First-principles data

compound, functional, spacing [Å]
Pd(111) on top of HfO₂(210) (polar orthorhombic hafnia type), r²SCAN+rVV10, 1.91
Ag(001) on top of rock salt-type CaO(001), r²SCAN+rVV10, 2.80